First-principles data

- tetragonal AlW (space group P4/nmm): PBEsol DOS near E<sub>F</sub> (about ±0.4 eV) 0.509 states/eV per atom, polarization-averaged intraband plasma energy 4.521 eV, ab-plane unscreened plasma frequency 5.038 eV, bare c-axis plasma frequency ω<sub>p</sub>,c 3.248 eV, orientationally averaged ρλ figure of merit 13.52 10⁻¹⁶ Ω m², ρ<sub>0λ</sub> within the basal plane 10.94 10⁻¹⁶ Ω m²
- rhombohedral In<sub>3</sub>RuMg<sub>2</sub> (space group R-3m): PBEsol DOS near E<sub>F</sub> (about ±0.4 eV) 0.422 states/eV per atom, G<sub>VRH</sub> 36.87 GPa, E<sub>Hill</sub> 95.85 GPa, elastic modulus C<sub>11</sub> 108.1 GPa, elastic modulus C<sub>12</sub> 53.63 GPa, elastic modulus C<sub>13</sub> 59.81 GPa